initially clean, siloxane-capped alpha-quartz SiO₂(0001) after adsorption of 4.9 × 10¹⁴ HCl molecules/cm², 1.44 nm² cell
functional: r²SCAN+rVV10
remark: a rebuilt layer, which a real surface needn't reach
avg. Bader partial charge prior to modification, surface Si binding 1 added Cl: 3.35 e
mean Bader charge of surface Si bonded to 1 added Cl, after modification: 3.29 e
initial mean bond distance to back-bonded O neighbors, intact bonds, for surface Si that takes up 1 added Cl: 1.606 Å
avg. Si-O back bond length, modified surface, intact bonds, surface Si with 1 added Cl: 1.608 Å